Simulation summary

r2SCAN predicts that trigonal PdTiTeO6 (P-31c) has a rms displacement at 298 K (Pd, c) of 0.069 Å, a rms displacement at 298 K (Pd, perpendicular to c) of 0.069 Å, a rms displacement at 298 K (Ti, c) of 0.094 Å, a rms displacement at 298 K (Ti, perpendicular to c) of 0.064 Å, a rms displacement at 298 K (Te, c) of 0.068 Å and a rms displacement at 298 K (Te, perpendicular to c) of 0.058 Å.

r2SCAN+rVV10 predicts that tetragonal AgGaGeSe4 (I-4) has a rms displacement at 298 K (Ag, c) of 0.155 Å, a rms displacement at 298 K (Ag, perpendicular to c) of 0.161 Å, a rms displacement at 298 K (Ga, c) of 0.116 Å, a rms displacement at 298 K (Ga, perpendicular to c) of 0.112 Å, a rms displacement at 298 K (Ge, c) of 0.105 Å and a rms displacement at 298 K (Ge, perpendicular to c) of 0.115 Å.

r2SCAN+rVV10 gives beta-CuI (P63mc) a rms displacement at 298 K (Cu, c) of 0.149 Å, a rms displacement at 298 K (Cu, perpendicular to c) of 0.157 Å, a rms displacement at 298 K (I, c) of 0.118 Å and a rms displacement at 298 K (I, perpendicular to c) of 0.124 Å.

r2SCAN predicts that monoclinic Ca2RhSnO6 (P21/c) has a rms displacement at 298 K (Ca, a) of 0.080 Å, a rms displacement at 298 K (Ca, b) of 0.075 Å, a rms displacement at 298 K (Ca, c) of 0.084 Å, a rms displacement at 298 K (Rh, a) of 0.052 Å, a rms displacement at 298 K (Rh, b) of 0.050 Å and a rms displacement at 298 K (Rh, c) of 0.051 Å.

r2SCAN gives orthorhombic perovskite LaScO3 a rms displacement at 298 K (La, a) of 0.073 Å, a rms displacement at 298 K (La, b) of 0.073 Å, a rms displacement at 298 K (La, c) of 0.072 Å, a rms displacement at 298 K (Sc, a) of 0.062 Å, a rms displacement at 298 K (Sc, b) of 0.061 Å and a rms displacement at 298 K (Sc, c) of 0.062 Å.

r2SCAN predicts that CaMg3Si4O12 (C2) has a rms displacement at 298 K (Ca, a) of 0.096 Å, a rms displacement at 298 K (Ca, b) of 0.073 Å, a rms displacement at 298 K (Ca, c) of 0.079 Å, a rms displacement at 298 K (Mg, a) of 0.081 Å, a rms displacement at 298 K (Mg, b) of 0.078 Å and a rms displacement at 298 K (Mg, c) of 0.072 Å.

r2SCAN+U gives orthorhombic BaGd2NiO5 (Immm) a rms displacement at 298 K (Ni, a) of 0.052 Å, a rms displacement at 298 K (Ni, b) of 0.090 Å, a rms displacement at 298 K (Ni, c) of 0.078 Å, a rms displacement at 298 K (O, a) of 0.087 Å, a rms displacement at 298 K (O, b) of 0.099 Å and a rms displacement at 298 K (O, c) of 0.085 Å.

r2SCAN+U predicts that ErFeO3 orthoferrite has a rms displacement at 298 K (O, a) of 0.072 Å, a rms displacement at 298 K (O, b) of 0.078 Å and a rms displacement at 298 K (O, c) of 0.074 Å.